[r²SCAN] DyAg2In (Fm-3m, cubic), (110) facet, 4.9 Å thick film: work function = 3.3 eV
[r2SCAN+rVV10] Ni6Zn2N (Fm-3m, cubic), (111) facet, 12.5 Å thick film: work function = 5.4 eV
[r²SCAN] MgLaPd2Al (P4/nmm), (100) surface, 12.8 Å film: work function = 3.5 eV
[LDA] Bi5Se8 (F-43m, cubic), (001) facet, 6.0 Å thick film: work function = 5.1 eV
[LDA] ScZr5N6 (C2/m, monoclinic), (010) facet, 14.5 Å thick film: work function = 3.1 eV
[mBEEF] AgAl5 (P-3m1, trigonal), (10-10) facet, 12.4 Å thick film: work function = 4.4 eV
[r²SCAN] MgHfIr2 (Fm-3m), (110) surface, 8.9 Å film: work function = 4.5 eV
[OFR2] MgPd3P, film, in (010) orientation,, around 8 Å in thickness, indices relative to the ordered structure's axes: work function = 4.4 eV